DFT results

CaTi2O4-type magnesium chromite was studied in HSEsol (remark: in its own antiferromagnetic order), where its magnetic moment equals 0.00 Bohr magnetons per atom. Within MS2, K₂FeGe₃Se₈ (No. 4) is found to have a magnetic moment of 0.00 Bohr magnetons per atom. Pb2MnO4 (P-421c) was studied in revPBE+D3 (remark: in its own antiferromagnetic order), where its magnetic moment equals 0.00 Bohr magnetons per atom. lacunar spinel GaNb₄S₈ was studied in vdW-DF-cx, where its magnetic moment equals 0.00 Bohr magnetons per atom.